Computed values

ordered Hf0.5Zr0.5O2 (space group Pc), Y substitutional on Hf, polar orthorhombic phase, Hf and Zr in alternate (001) planes, charge +1, spin 1, about C1 symmetry, nucleus: Zr with 7 O at 2.06 to 2.24 Å, 4.21 Å from the atom with the most spin; HSE06 hybrid DFT (remark: a lower, rearranged state exists; the defect's images may have set the spin's place; the isotropic part lacks core polarization); ⁹¹Zr dipolar hyperfine term T (A∥ = a_iso + 2T): -0.30 MHz
monoclinic ZrO2 (space group P21/c), C substitutional on O neighboring an Y substitutional on Zr, charge +2, spin 1/2, on the O site with 3 Zr at a mean 2.09 Å, about C1 symmetry, nucleus: Zr with 6 O at 2.04 to 2.32 Å and 1 C at 2.54 Å, 2.54 Å from the atom with the most spin; DD-PBE0 on HSE06 geometries (remark: the isotropic part lacks core polarization); ⁹¹Zr dipolar hyperfine term T (A∥ = a_iso + 2T): -7.31 MHz